{"formula": "NbMoRuPt", "sg": "F4̄3m, no. 216", "xc": "HSE", "density of states within about 0.2 eV of the Fermi energy [states/eV per atom]": 0.799, "⟨vF⟩ [10⁵ m/s]": 4.397}
{"formula": "Ru₄CuAl₅", "sg": "P4/mmm, no. 123", "case": "-3% uniaxial strain parallel to [100]", "xc": "GGA-PBEsol", "density of states within about 0.2 eV of the Fermi energy [states/eV per atom]": 0.597, "strain energy [meV atom⁻¹]": 8.022, "uniaxial stress (+ tensile, − compressive) [GPa]": -6.563}
{"formula": "ZrNiSi₃", "sg": "Cmmm, no. 65", "case": "under 3 GPa pressure", "xc": "HISS+SOC", "density of states within about 0.2 eV of the Fermi energy [states/eV per atom]": 0.157}
{"formula": "CsCuAs", "sg": "C2/m", "case": "-1.5% biaxial strain in the (100) plane, other dimensions held", "xc": "HSE12s", "density of states within about 0.2 eV of the Fermi energy [states/eV per atom]": 0.311}
{"formula": "CrCo₄Ga₃", "sg": "P4/mmm, no. 123", "case": "under 4 GPa pressure", "xc": "DFT-LDA", "density of states within about 0.2 eV of the Fermi energy [states/eV per atom]": 0.735, "near-EF spin polarization [%]": 54.44, "largest atomic spin magnetic moment [μB]": 1.372, "magnetocrystalline anisotropy K per atom (K > 0 for an easy axis) [meV atom⁻¹]": 0.034, "uniaxial magnetocrystalline anisotropy constant Ku (positive for easy axis) [MJ/m³]": 0.508, "orbital moment m_orb of the most strongly magnetic element [μB]": 0.006}
{"formula": "Cr5Ir", "sg": "P4/mmm", "case": "-1% biaxial strain in the (100) plane", "xc": "GGA-PBEsol", "remark": "doubtful", "density of states within about 0.2 eV of the Fermi energy [states/eV per atom]": 1.019, "near-EF spin polarization [%]": 3.70, "largest atomic spin magnetic moment [μB]": 0.292, "strain energy [meV atom⁻¹]": 4.322}
{"formula": "Pt8Zr", "sg": "I4/mmm", "xc": "SG4", "density of states within about 0.2 eV of the Fermi energy [states/eV per atom]": 0.909}
{"formula": "Zr₄FeNi", "sg": "I422, no. 97", "xc": "mBEEF", "density of states within about 0.2 eV of the Fermi energy [states/eV per atom]": 1.057}
{"formula": "Ni₃In₂Se₂", "sg": "R3̄m, no. 166", "xc": "rev-vdW-DF2", "density of states within about 0.2 eV of the Fermi energy [states/eV per atom]": 0.572}
{"formula": "Hf₄Ru₃Co", "sg": "Pmmm, no. 47", "case": "biaxial ε∥ = -0.5%, (001) plane", "xc": "MS0", "density of states within about 0.2 eV of the Fermi energy [states/eV per atom]": 0.371, "near-EF spin polarization [%]": 41.78, "largest atomic spin magnetic moment [μB]": 1.481}
{"formula": "Mn₂CoPb", "sg": "F4̄3m, no. 216", "case": "same cell size and shape as Mn₂CoGe", "xc": "GGA-PBEsol", "density of states within about 0.2 eV of the Fermi energy [states/eV per atom]": 0.948, "⟨vF⟩ [10⁵ m/s]": 1.246, "near-EF spin polarization [%]": 91.35, "Voigt–Reuss–Hill shear modulus [GPa]": 69.16, "E_Hill [GPa]": 196.2, "elastic stiffness constant C11 [GPa]": 419.7}
{"formula": "MnB", "sg": "Cmcm, no. 63", "case": "+1.6% (010) biaxial strain, out-of-plane dimension fixed", "xc": "HISS", "density of states within about 0.2 eV of the Fermi energy [states/eV per atom]": 0.242, "near-EF spin polarization [%]": -22.37, "largest atomic spin magnetic moment [μB]": 2.982}
{"formula": "Zr2Si", "sg": "I4/mcm", "xc": "GGA-PBEsol", "density of states within about 0.2 eV of the Fermi energy [states/eV per atom]": 0.512}
{"formula": "TaCu₅", "sg": "P6̄2m, no. 189", "case": "+3% axial strain along [0001] at fixed cross-section", "xc": "TM", "density of states within about 0.2 eV of the Fermi energy [states/eV per atom]": 0.406}
{"formula": "Nb₂GeSe₂", "sg": "R3̄m, no. 166", "case": "-1.2% uniaxial strain parallel to [11̄00]", "xc": "OFR2", "density of states within about 0.2 eV of the Fermi energy [states/eV per atom]": 0.532}
{"formula": "PtF₂", "sg": "P4₂/mnm, no. 136", "xc": "mTASK", "remark": "doubtful: a missing or small moment may come from starting with too little spin, or none", "density of states within about 0.2 eV of the Fermi energy [states/eV per atom]": 0.730}